Calculated properties

crystal  symmetry  functional  result
barium iridium oxide (BaIrO2)  Cmcm, no. 63  r²SCAN+D3(BJ)  N(E) within ~0.2 eV of E_F 0.403 states/eV per atom
Rh-Pd-Al compound Rh2PdAl  P4/mmm, no. 123  HSE  N(E) within ~0.2 eV of E_F 0.512 states/eV per atom; average Fermi velocity 5.805 10⁵ m/s; arithmetic mean of the Voigt and Reuss shear moduli 81.77 GPa; Young's modulus E in the Hill approximation 218.6 GPa; second-order elastic constant C11 302.2 GPa; second-order elastic constant C12 160.0 GPa